lead aluminum zirconium oxide PbAl₂ZrO₆ (R32, rhombohedral) | DFT (PBE) | formation energy per atom: -2.51 eV atom⁻¹